DFT results

Q: What does r2SCAN+rVV10 give for Ir(001) on La2SiO5(−101) (X1 oxyorthosilicate structure)?
A: The metal–substrate distance is 1.63 Å.

Q: What does r2SCAN+rVV10 with HSE06 band edges give for the As2Te3(100)/SnF4(001) heterojunction?
A: The band offset VBM(film) − VBM(substrate) is 5.50 eV and the band offset CBM(film) − CBM(substrate) is 0.62 eV.